With rev-vdW-DF2, we obtain for the reaction Si3H8* → SiH3SiHSiH3* + H* on Si-terminated tetragonal MoSi2(112) precovered with 2.4 (CH3)3CN per nm² (1.65 nm² cell) (remark: this method missed its lab check on clean surfaces' barriers; the barrier may be too low, as DFT didn't follow the whole path) an activation barrier from the adsorbed reactant of 0.80 eV and an energy of the transition state relative to the gas-phase reactant of 0.39 eV.

Calculations on the reaction IrCl(CO)3* → IrCl(CO)2* + CO* on Si-terminated IrSi(011) (axes b < a < c) precovered with 7.6 CH3 per nm² (1.57 nm² cell) with rev-vdW-DF2 (remark: this method missed its lab check on clean surfaces' barriers; an adsorbed state may be short-lived; the layer rearranges into a higher form than its reference, and a lower one may exist) yield an activation barrier from the adsorbed reactant of 0.72 eV.

With optB88-vdW//rev-vdW-DF2, we obtain for the loss of one H atom from adsorbed CHCHCCHCHCHCC to the Rh(100) surface, leaving CHCHCCCHCHCC* and H* (remark: the same calculation in rev-vdW-DF2 missed its lab check; a much lower path may exist) an activation barrier from the adsorbed reactant of 1.19 eV.

With optB88-vdW//rev-vdW-DF2, we obtain for *CH<sub>3</sub>CH → *CH<sub>3</sub> + *CH on the Al-terminated (10-11) facet of Ni<sub>2</sub>Al<sub>3</sub> (remark: the same calculation in rev-vdW-DF2 missed its lab check) an activation barrier from the adsorbed reactant of 1.55 eV.